Task: estimate the HISS result for an As dangling bond (backed by two Ga and one As) near the interface of Al2O3 on As-terminated GaAs(001) (1.2 Å into the GaAs from interface 1, the upper As-terminated (001) face of GaAs against Al2O3, total charge +1, reaction: As-H + H in a bond of the channel → bare As + H2) (remark: one path at one site in one model; a route with other bond changes is lower; the bonds that change differ from those named; an end point may not be fully relaxed; not checked against measurements).
Answer: saddle-point energy referenced to the lone neutral dangling bond, a free H2 molecule and a hole at the GaAs VBM 1.56 eV

Task: estimate the LAK on r2SCAN geometries result for an In atom (bonded to 6 O; 3.84 Å from the defect) at an O vacancy holding one H (charge +1; as H on metal; the missing O was bonded to 3 In; nearest metals In at 1.9 Å, In at 2.3 Å, In at 2.4 Å, In at 3.4 Å and In at 4.0 Å) in amorphous In2O3 (a-In2O3) (remark: such values missed their lab check, which had only other elements; a learned potential made the glass).
Answer: ¹¹⁵In NMR quadrupolar coupling parameter C_Q -192 MHz

Q: What does r2SCAN+rVV10 give for the reaction aniline → C6H6N* + H* (by C-H scission) on bare copper(100) (1.01 nm² supercell)?
A: The dTS(C–H) of the bond cleaved in the reaction is 1.65 angstrom and the TS imaginary frequency (lower bound) is 1093 cm⁻¹.

Task: estimate the HSE06 on r2SCAN+rVV10 geometries result for polar orthorhombic (Pca21) Hf0.5Zr0.5O2 with Sc on 12.5% of the cation sites and compensating vacancies on 3.12% of the O sites ((111) film at +2% biaxial strain, one quasi-random Hf14Zr14Sc4O62 cell) (remark: not checked against measurements; the polar phase is strongly distorted).
Answer: calculated E_gap (counting any defect levels) 5.2 eV

Q: What does PBEsol give for randomly placed Cl atoms on C sites in TaC (Fm-3m) (2.9 per 100 lattice sites, or 6% of the C sites)?
A: The typical spacing from one chlorine atom to the closest other chlorine atom is 4.80 angstrom, the typical nearest-neighbor distance from Cl to C is 3.08 angstrom, the typical nearest-neighbor distance from Cl to Ta is 2.49 angstrom, the typical spacing from one carbon atom to the closest other carbon atom is 3.11 angstrom, the typical nearest-neighbor distance from C to Ta is 2.21 angstrom and the typical spacing from one tantalum atom to the closest other tantalum atom is 3.00 angstrom.

Task: estimate the r2SCAN ΔSCF on r2SCAN+rVV10 geometries result for a C atom (in C2H3O2; bonded to 2 O and C) of reacted acetic acid (split into C2H3O2 (on Mg) and H (on O)) on pristine MgO(100) (surface coverage 0.71 nm⁻²) (remark: other products may be lower; less sure, as electrons probably drifted into a level that the hole pulls down).
Answer: C 1s XPS peak position on a binding-energy scale zeroed at the adsorbate-free surface's vacuum level and calibrated with one measured line 292.84 eV

Q: What does HSE06 ΔSCF on r2SCAN+rVV10 geometries give for a surface Zn atom (bonded to 4 O; 1.6 Å below the adsorbate-free surface's top heavy atom) beside the adsorbed product of the step Ta(NMe2)5 → Ta(NMe2)4* + NMe2* on bare amorphous InGaZnO4 (coverage 0.86 per nm²) (remark: its lab check passed, but had no case like this; one small patch, and a learned potential made the glass; its calibration, in a metal, may not carry over; the product may have lower forms)?
A: The Zn 2p3/2 XPS peak position on a binding-energy scale zeroed at the adsorbate-free surface's vacuum level and calibrated with one measured line is 1027.20 eV.

Q: What does HSE06 on r2SCAN geometries give for the 24 Zn atoms in amorphous In-Ga-Zn oxide (In:Ga:Zn = 4:2:3) (defect-free, quenched sample 6) (remark: such values missed their lab check; a learned potential made the glass)?
A: The average absolute nuclear quadrupole coupling constant C_Q of ⁶⁷Zn across all sites is 23.4 MHz, the mean absolute ⁶⁷Zn quadrupolar coupling constant C_Q over the 18 sites coordinated by 4 O atoms is 24.1 MHz and the mean absolute ⁶⁷Zn quadrupolar coupling constant C_Q over the 6 sites coordinated by 5 O atoms is 21.4 MHz.

Task: estimate the r2SCAN+rVV10 result for an isolated slab with 8 metal-atom layers built from bulk P21/c Hf0.5Zr0.5O2 in the (011) orientation (alternating Hf/Zr layers, 1 substitution(s) of 2 F for one O per 38 Å² cell on each side) (remark: not checked against measurements).
Answer: surface energy σ (mean of both faces, relative to the crystal and free HF and H2O at 0 K) 0.5 J m-2, ΔE vs. bulk m-phase (P21/c) and free HF and H2O at 0 K 132.5 meV per cation, total-energy change per oxygen atom of the bare film replaced by 2 F, with uptake of HF and release of H2O (exothermic if negative) -3.370 eV, magnitude of the vacuum potential step across the slab 0.03 eV and change in ionization potential relative to the bare film (from the bulk VBM, averaged over both surfaces) 1.94 eV

Task: estimate the r2SCAN+rVV10//rev-vdW-DF2 result for the surface reaction CH2NC(CH3)NC_ads → CHNC(CH3)NC_ads + H_ads on CoSi(100), Co/Si termination (remark: the same calculation in rev-vdW-DF2 missed its lab check; the slab's lower magnetic state isn't used).
Answer: ETS − EIS, with the adsorbed reactant as initial state 0.82 eV

Q: What does B3LYP-D4/C-PCM give for Ge(GeH3)2(OH)-H(aq) (dash indicates the target bond, before onset of attack)?
A: The Ge–H_LG distance (LG: leaving group) is 1.544 angstrom.

Task: estimate the r2SCAN on r2SCAN+rVV10 geometries result for 2H-MoSe2 (P63/mmc) substitutionally doped with arsenic to 3.2×10²⁰ cm⁻³ (1% of the selenium sites) (bulk layered material, ordered neutral dopants, lattice constants fixed at pristine r2SCAN+rVV10 values, SOC neglected) (remark: not checked against measurements).
Answer: VBM position above EF in the charged, jellium-compensated undoped cell with the same hole count 0.179 eV

Q: What does HSE06 give for a vacancy of Zr in ZrSiO4 (I41/amd) (charge -3, spin 1/2, about Cs symmetry, nucleus: Zr with 8 O at 2.10 to 2.31 Å, 4.22 Å from the atom with the most spin) (remark: this charge is never the stable one; the state is in doubt; the isotropic part is numerically unsure by about 3 MHz; the isotropic part lacks core polarization)?
A: The A(⁹¹Zr) principal value (smallest in magnitude) is 0.62 MHz, the A(⁹¹Zr) principal value (middle in magnitude) is 0.94 MHz and the A(⁹¹Zr) principal value (largest in magnitude) is 1.18 MHz.

Q: What does scalar-relativistic CCSD(T) give for an isolated system of one neutral chlorine atom and one neutral thallium atom (state: lowest found, energy reference: free atoms) (remark: not checked against measurements)?
A: The interaction energy at a separation of 0.45 Å is 2687.1 eV, the interaction energy at a separation of 0.5 Å is 1958.7 eV, the interaction energy at a separation of 0.6 Å is 1112.9 eV, the interaction energy at a separation of 0.7 Å is 662.7 eV, the interaction energy at a separation of 0.8 Å is 399.9 eV and the interaction energy at a separation of 0.9 Å is 247.2 eV.

Task: estimate the PBE0-D3(BJ)//ωB97X-D3(BJ) result for gaseous LuI (name: lutetium monoiodide) (remark: not checked against measurements; includes a large, rough spin-orbit shift; probably a little low, as the bonds to iodine come out too short).
Answer: VEA 0.47 eV

Q: What does rev-vdW-DF2 give for the surface reaction CH2CNCH_ads → CHCNCH_ads + H_ads on IrAl(110), Al/Ir termination?
A: The dTS(C-H), breaking bond is 1.52 angstrom, the imaginary frequency of the transition state (magnitude, rigid slab) is 887 cm⁻¹, the net Bader charge of the adsorbate at the transition state is -1.04 e and the ΔZPE‡ (forward) is -0.13 eV.

Task: estimate the PBE0-D3(BJ)//ωB97X-D3(BJ) result for the gas-phase dissociative electron attachment e⁻ + tBuCl → CH3CCl(CH2)CH3 + H⁻ (parent molecule: tert-butyl chloride) (remark: not checked against measurements).
Answer: thermochemical reaction threshold ΔE(0 K) 3.56 eV

Task: estimate the r2SCAN result for O on N's site in a stack of orthorhombic Hf0.5Zr0.5O2 between TiN(111) electrodes with 5.6 more O per nm² (located in the electrode at a distance of 1.1 Å from interface #1, CN = 6 (Ti), areal concentration 6.3×10¹³ cm⁻²) (remark: one site in one model).
Answer: nearest-neighbor distance of the O atom, to Ti 2.12 angstrom and Q_Bader(O) -1.47 e

Task: estimate the ωB97M-V//ωB97X-D3(BJ) result for gaseous ScBr3 (name: scandium tribromide).
Answer: energy change of the cation on relaxation from the neutral geometry -0.64 eV and energy change on structural relaxation of the anion after vertical electron attachment -0.28 eV

Q: What does BEEF-vdW + harmonic transition-state theory on rescaled rev-vdW-DF2 geometries and vibrations give for C penetration into Rh(110) (1.6 C nm⁻², initial state: lowest-energy site ≤ 2.15 Å deep, final state: lowest-energy site 2.15–4.3 Å deep)?
A: The log10 of the rate coefficient in 1/s at 200 °C is -6.9, the log10 of the rate coefficient in 1/s at 300 °C is -3.4 and the log10 of the rate coefficient in 1/s at 400 °C is -1.0.

Q: What does r2SCAN+rVV10 give for the etch step (*Si)2GeF2 → the surface without it + GeF2(g) (GeF2 leaving; once the site has reacted with 1 F2; Ge in place of the reacting Si atom) on Si(100)-(2×1), with one F on each dimer atom (1.18 nm² cell)?
A: The ZPE correction to the activation energy is -0.06 eV and the ZPE correction to the reaction energy with products fully separated is -0.09 eV.

Task: estimate the r2SCAN result for C_i in tungsten trioxide (WO3) (#14) (remark: a lower state may be missing).
Answer: unpaired electron count at charge +4 0.0 and unpaired electron count at charge +3 1

Task: estimate the harmonic transition-state theory on optB88-vdW//rev-vdW-DF2 result for Cp(ads) + O(ads) → cyclo[CCHCHCHCH](ads) + OH(ads) on the Ir(111) surface (remark: the same calculation in rev-vdW-DF2 missed its lab check on barriers).
Answer: log10 of the forward rate constant in site⁻¹ s⁻¹ at 200 °C and unit coverages -3.4, log10 of the forward rate constant in site⁻¹ s⁻¹ at 300 °C and unit coverages -0.5, log10 of the forward rate constant in site⁻¹ s⁻¹ at 400 °C and unit coverages 1.6 and log10 of the reverse rate constant in s⁻¹ at 300 °C, per site at unit coverages 7.0

Task: estimate the LAK on r2SCAN geometries result for an O atom (bonded to 1 In, 1 Ga and 2 Zn; 3.64 Å from the defect) at interstitial H (charge +1; as a hydroxyl; nearest metals Ga at 2.3 Å, Zn at 2.4 Å, Ga at 2.5 Å, Ga at 2.9 Å and In at 3.3 Å) in amorphous multicomponent oxide with In, Ga and Zn cations in a mole ratio of 2:1:2 (remark: such values missed their lab check; a learned potential made the glass; includes a lasting rearrangement of the glass).
Answer: NQCC C_Q for ¹⁷O -1.48 MHz

Task: estimate the r2SCAN+rVV10 result for a (001) superlattice of anatase TiO2 and SnO2 (2 and 2 cation planes in turn, stress-free, space group Pmma) (remark: not checked against measurements).
Answer: effective number of neighbours coordinating titanium 6, largest Ti displacement magnitude u_max from ideal positions 0.12 angstrom and largest O displacement magnitude u_max from ideal positions 0.19 angstrom

Task: estimate the PBEsol result for wurtzite ZnO with Cd on 8.33% of the cation sites (stress-free, one quasi-random Zn44Cd4O48 cell, single domain) (remark: not checked against measurements; the gap is narrow, which makes responses unsure).
Answer: e33 piezoelectric coefficient 1.28 C/m², e31 piezoelectric coefficient -0.65 C/m², e15 piezoelectric coefficient -0.50 C/m² and e31,f piezoelectric coefficient of a substrate-clamped film -1.33 C/m²

Q: What does r2SCAN on r2SCAN+rVV10 geometries give for a Cl atom (in Cl3MoO; bonded to Mo) of reacted MoOCl4 (split into Cl3MoO (on Mo and O) and Cl (on Mo)) on O(2×1)/Mo(110) with threefold-hollow adsorption at θ_O = 0.5 (surface coverage 0.89 nm⁻²) (remark: other products may be lower)?
A: The Cl Bader charge (ground state) is -0.50 e, the net Bader charge of the core-ionized chlorine atom, core-hole charge included is 0.04 e and the change in adsorbate Bader electron population from the ground state to the core-hole state (overestimates electron transfer) is 0.77.

Task: estimate the rev-vdW-DF2 result for one sulfur atom incorporated on the aluminum sublattice of RhAl at 4.3 Å below the Al/Rh-terminated (110) face (remark: this method missed its lab check on pure metals).
Answer: formation energy of substitutional S on the Al site relative to H2S(g) − H2(g) and Al(s) 3.65 eV

Q: What does r2SCAN+rVV10//rev-vdW-DF2 give for the reaction Ni(Me-amd)2* + H* → Ni(Me-amd)* + HMe-amd* on Ni/Si-terminated NiSi(111) (HMe-amd: N,N'-dimethylacetamidine, Me-amd: N,N'-dimethylacetamidinate) (remark: the same calculation in rev-vdW-DF2 missed its lab check)?
A: The Ea relative to separately adsorbed reactants is 1.92 eV.

Task: estimate the one-shot HSE06 on r2SCAN+rVV10 orbitals and geometries result for a free-standing (-111) film of 5 cation layers cut from monoclinic (P21/c) HfO2 (with 2 H2O taken up on each face per 44 Å² cell) (remark: not checked against measurements).
Answer: E_form from bulk monoclinic P21/c and free molecular H2O at 0 K 61.4 meV per cation

Task: estimate the harmonic transition-state theory on RPBE//rev-vdW-DF2 result for the surface reaction Si(CH3)2(OC(CH3)(CHC(CH3)(O)))(ads) → Si(CH3)(OC(CH3)(CHC(CH3)(O)))(ads) + CH3(ads) on Co(0001).
Answer: log10 k_fwd (s⁻¹) at 200 °C 4.3, log10 k_fwd (s⁻¹) at 300 °C 5.7, log10 k_fwd (s⁻¹) at 400 °C 6.6 and log10 of the reverse rate constant in s⁻¹ at 300 °C, per site at unit coverages 5.1

Task: estimate the r2SCAN+rVV10 result for wurtzite GaN with Ca on 25% of the cation sites and Ge on 25% of the cation sites (stress-free, one quasi-random Ga24Ca12Ge12N48 cell).
Answer: average Born effective charge of N perpendicular to the c axis -2.69 e and mean Born effective charge of nitrogen parallel to the c axis -2.76 e